First-principles data

We ran a collision-limit estimate on ωB97M-V//PBE0-D3(BJ) on the gas-phase reaction GaCl2(NEt2) → GaCl2 + NEt2 (remark: not checked against measurements) and found that its log10(k∞,max/s⁻¹) at 200 °C is -13.6, its log10(k∞,max/s⁻¹) at 300 °C is -7.8 and its log10(k∞,max/s⁻¹) at 400 °C is -3.7.
When the gas-phase abstraction RuCl4 + H → RuCl3 + HCl is calculated with r2SCAN-D4//ωB97X-D3(BJ) (remark: the same calculation in ωB97M-V missed its lab check on transition metals' reaction enthalpies; a ground state's spin is unsure), the reaction enthalpy ΔH$_r$ (298 K) is -174.7 kJ mol⁻¹.
We ran r2SCAN with semicore states on an O atom (bonded to 1 In and 3 Zn at 1.94 to 2.13 Å) in amorphous In-Ga-Zn oxide (In:Ga:Zn = 3:1:2) (defect-free, quenched sample 4) (remark: such values missed their lab check; a learned potential made the glass) and found that its ¹⁷O quadrupolar coupling constant C_Q is -1.81 MHz.
When Ti-substituted Pca2₁ Hf$_{0.5}$Zr$_{0.5}$O$_2$, 12.5% of cation sites (stress-free, one SQS (Hf$_{14}$Zr$_{14}$Ti$_4$O$_{64}$), homogeneous switching, polar layers become spacers and spacers become polar) is calculated with r2SCAN+rVV10, the average displacement of the anions with respect to the cations is 0.549 Å and the mean effective charge of an anion over its switching displacement is -1.96 e.